* ordered Hf0.25Zr0.25Ti0.5NbGe (Amm2, No. 38): DFT-LDA (remark: doubtful: it includes the strain energy of another functional's geometry) mixing energy relative to HfTiNb2Ge2 and ZrTiNb2Ge2 in the I4mm structure 0.089 meV/atom